Calculations on Ni4Si3Th2Zn (space group P-4m2) with r²SCAN yield a volume-specific absorption cross-section σ_abs/V of a small sphere in H₂O (400–700 nm) of 16 μm²/μm³ and a volume-specific absorption cross-section σ_abs/V of a small sphere in H₂O (700–1350 nm) of 6.5 μm²/μm³.
Calculations on CaMg9Pd3 (space group C2/m) with r²SCAN yield a volume-specific absorption cross-section σ_abs/V of a small sphere in H₂O (400–700 nm) of 29 μm²/μm³ and a volume-specific absorption cross-section σ_abs/V of a small sphere in H₂O (700–1350 nm) of 2.4 μm²/μm³.
Calculations on Cu2PtS4 (space group Imma) with r²SCAN yield a volume-specific absorption cross-section σ_abs/V of a small sphere in H₂O (400–700 nm) of 17 μm²/μm³ and a volume-specific absorption cross-section σ_abs/V of a small sphere in H₂O (700–1350 nm) of 6.4 μm²/μm³.
With r²SCAN, we obtain for In3Pt2Y2 (space group C2/m) a volume-specific absorption cross-section σ_abs/V of a small sphere in H₂O (400–700 nm) of 20 μm²/μm³ and a volume-specific absorption cross-section σ_abs/V of a small sphere in H₂O (700–1350 nm) of 5.3 μm²/μm³.
Calculations on Pd9Sc2Ta (space group P4/mmm) with r²SCAN yield a volume-specific absorption cross-section σ_abs/V of a small sphere in H₂O (400–700 nm) of 8.0 μm²/μm³ and a volume-specific absorption cross-section σ_abs/V of a small sphere in H₂O (700–1350 nm) of 1.6 μm²/μm³.
With r²SCAN, we obtain for Mo2Pt (space group I4_1/amd) a volume-specific absorption cross-section σ_abs/V of a small sphere in H₂O (400–700 nm) of 9.6 μm²/μm³ and a volume-specific absorption cross-section σ_abs/V of a small sphere in H₂O (700–1350 nm) of 2.8 μm²/μm³.
With r2SCAN+rVV10, we obtain for F6Hg3U (space group P-31m) a volume-specific absorption cross-section σ_abs/V of a small sphere in H₂O (400–700 nm) of 76 μm²/μm³ and a volume-specific absorption cross-section σ_abs/V of a small sphere in H₂O (700–1350 nm) of 1.3 μm²/μm³.
With r²SCAN, we obtain for Co2ScSi3 (space group C2/m) a volume-specific absorption cross-section σ_abs/V of a small sphere in H₂O (400–700 nm) of 12 μm²/μm³ and a volume-specific absorption cross-section σ_abs/V of a small sphere in H₂O (700–1350 nm) of 5.3 μm²/μm³.
Calculations on Ag5Au6Ga (space group Cmmm) with r²SCAN yield a volume-specific absorption cross-section σ_abs/V of a small sphere in H₂O (400–700 nm) of 30 μm²/μm³ and a volume-specific absorption cross-section σ_abs/V of a small sphere in H₂O (700–1350 nm) of 1.3 μm²/μm³.
With r²SCAN, we obtain for Fe3SiTi2 (space group P6_3/mmc) a volume-specific absorption cross-section σ_abs/V of a small sphere in H₂O (400–700 nm) of 12 μm²/μm³ and a volume-specific absorption cross-section σ_abs/V of a small sphere in H₂O (700–1350 nm) of 3.7 μm²/μm³.
Calculations on MgNiPtIn (space group F-43m) with r²SCAN yield a volume-specific absorption cross-section σ_abs/V of a small sphere in H₂O (400–700 nm) of 21 μm²/μm³ and a volume-specific absorption cross-section σ_abs/V of a small sphere in H₂O (700–1350 nm) of 7.4 μm²/μm³.
Calculations on Pd2ZrIn (space group Fm-3m) with r²SCAN yield a volume-specific absorption cross-section σ_abs/V of a small sphere in H₂O (400–700 nm) of 15 μm²/μm³ and a volume-specific absorption cross-section σ_abs/V of a small sphere in H₂O (700–1350 nm) of 8.9 μm²/μm³.
Calculations on La2RuZn6 (space group C2/m) with r²SCAN yield a volume-specific absorption cross-section σ_abs/V of a small sphere in H₂O (400–700 nm) of 16 μm²/μm³ and a volume-specific absorption cross-section σ_abs/V of a small sphere in H₂O (700–1350 nm) of 4.4 μm²/μm³.
With r²SCAN, we obtain for CuTa2V3 (space group P6_3/mmc) a volume-specific absorption cross-section σ_abs/V of a small sphere in H₂O (400–700 nm) of 12 μm²/μm³ and a volume-specific absorption cross-section σ_abs/V of a small sphere in H₂O (700–1350 nm) of 4.0 μm²/μm³.
With r²SCAN, we obtain for Mg3Pt4Si2 (space group C2/m) a volume-specific absorption cross-section σ_abs/V of a small sphere in H₂O (400–700 nm) of 20 μm²/μm³ and a volume-specific absorption cross-section σ_abs/V of a small sphere in H₂O (700–1350 nm) of 4.2 μm²/μm³.
With r²SCAN, we obtain for P2RhTi6 (space group P-62m) a volume-specific absorption cross-section σ_abs/V of a small sphere in H₂O (400–700 nm) of 14 μm²/μm³ and a volume-specific absorption cross-section σ_abs/V of a small sphere in H₂O (700–1350 nm) of 3.7 μm²/μm³.